First-principles data

compound; symmetry; case; functional; remark; emission peak if radiative (electron capture at charge +1) [eV]
Si2CN4; Aea2, #41; Re-for-Si substitution (Re_Si); r²SCAN with HSE06 band edges; such peaks were too low in GaN; 2.74